NaAuRe2O8 (I-4) by mBJ => calculated smallest direct gap 1.764 eV
Ge3Si3N8 (Pm, No. 6), +0.8% biaxial strain in the (010) plane by DFT (r2SCAN) => calculated smallest direct gap 3.786 eV
NaLiTa2S6 (sodium lithium tantalum sulfide) (R32, No. 155) by PBEsol0 => calculated smallest direct gap 1.066 eV
GeSiO4 (Ima2, No. 46), at 6 GPa by PBE+D3(BJ) => calculated smallest direct gap 4.115 eV